Within ωB97M-V//r2SCAN+rVV10, tricarbonyl(trimethylenemethane)ruthenium adsorbed on a full inhibitor layer of dichlorodimethylsilane (bound by SiMe2Cl2 + H* → SiC2H6Cl* + HCl; 2.6 per nm²), less one molecule per cell, on amorphous Si3N4 with 4.3 NH2 and 4.3 NH per nm² (1.16 nm² cell) (remark: not checked against measurements; one patch of a glass that a learned potential made; the slab has a lower form) is found to have a ΔE$_{ads}$ for the molecularly adsorbed state (negative = stable) of -0.65 eV.
Tetrakis(dimethylamido)hafnium adsorbed on a full inhibitor layer of CF3COOH (bound by CF3COOH → C2OF3* + O* + ½ H2; 3.4 per nm²) on pristine W(110) (1.48 nm² supercell) was studied in optB88-vdW//r2SCAN+rVV10 (remark: not checked against measurements; the adsorbed precursor is ionized, so this holds only at about one per cell), where its ΔE$_{ads}$ for the molecularly adsorbed state (negative = stable) equals -1.49 eV.
Within HSE06-D3(BJ)//r2SCAN+rVV10, RuO4 adsorbed on amorphous SiO2 with 4.1 F per nm² (1.45 nm² cell) (remark: not checked against measurements; one patch of a glass that a learned potential made; the slab has a lower form) is found to have a ΔE$_{ads}$ for the molecularly adsorbed state (negative = stable) of -0.61 eV.
MoCl5 adsorbed on a full inhibitor layer of (dimethylamino)trimethylsilane (bound by SiMe3(NMe2) → SiC4H12N* + CH3*; 0.9 per nm²) on bare a-Al$_2$O$_3$ (1.11 nm² supercell) was studied in HSE06-D3(BJ)//r2SCAN+rVV10 (remark: not checked against measurements; includes a rearrangement of the surface; one patch of a glass that a learned potential made), where its ΔE$_{ads}$ for the molecularly adsorbed state (negative = stable) equals -1.64 eV.
Pinacolborane adsorbed on bare Ru(0001) (1.01 nm² cell) was studied in optB88-vdW//r2SCAN+rVV10 (remark: not checked against measurements), where its ΔE$_{ads}$ for the molecularly adsorbed state (negative = stable) equals -0.59 eV.
Tetrakis(tert-butoxo)hafnium adsorbed on a full inhibitor layer of acetic acid (bound by AcOH + OH* → C2H3O2* + H2O; 6.7 per nm²) on a-HfO$_2$ with an OH site density of 6.7 sites/nm² (1.19 nm² supercell) was studied in optB88-vdW//r2SCAN+rVV10 (remark: not checked against measurements; crowded by its periodic images; one patch of a glass that a learned potential made), where its ΔE$_{ads}$ for the molecularly adsorbed state (negative = stable) equals -1.60 eV.
Trimethoxy(propyl)silane adsorbed on TiN(111) capped by 1 ML O in the next-layer N positions, with one in three O bearing H (0.93 nm² supercell) was studied in r2SCAN+rVV10 (remark: not checked against measurements; includes a surface proton's move), where its ΔE$_{ads}$ for the molecularly adsorbed state (negative = stable) equals -1.26 eV.
Isopropoxodimethylaluminium adsorbed on a full inhibitor layer of acetylacetone (enol) (bound by Hacac → C5H7O2* + ½ H2; 2.7 per nm²), less one molecule per cell, on pristine Cu(111) (1.48 nm² supercell) was studied in r2SCAN+rVV10 (remark: not checked against measurements), where its ΔE$_{ads}$ for the molecularly adsorbed state (negative = stable) equals -1.85 eV.
Bis(ethylcyclopentadienyl)ruthenium adsorbed on a full inhibitor layer of ethanol (bound by EtOH → C2H5O* + ½ H2; 5.9 per nm²), less one molecule per cell, on pristine Mo(110) (1.54 nm² supercell) was studied in rev-vdW-DF2//r2SCAN+rVV10 (remark: not checked against measurements; the reference layer relaxed to a lower form), where its ΔE$_{ads}$ for the molecularly adsorbed state (negative = stable) equals -0.58 eV.
Within r2SCAN+rVV10, H2O adsorbed on a full inhibitor layer of acetylacetone (enol) (bound by Hacac + OH* → C5H7O2* + H2O; 3.0 per nm²) on hydroxylated monoclinic ZrO$_2$($\bar{1}$11) facet bearing 4.5 bridging OH groups per square nanometer (1.33 nm² supercell) (remark: this method missed its lab check on layers' densities and losses) is found to have a ΔE$_{ads}$ for the molecularly adsorbed state (negative = stable) of -0.88 eV.
Within rev-vdW-DF2//r2SCAN+rVV10, acetylacetone (enol) adsorbed on 2×1-reconstructed Si(100) with both atoms of each dimer terminated by one H apiece (1.18 nm² supercell) (remark: not checked against measurements) is found to have a ΔE$_{ads}$ for the molecularly adsorbed state (negative = stable) of -0.35 eV.